Computed values

Q: What does LDA give for CdI2-type TiTe$_{2}$ ((0001) in-plane biaxial strain of +3%, no out-of-plane cell relaxation)?
A: The lowest optical phonon at the zone centre (negative if imaginary) is 100.7 cm⁻¹.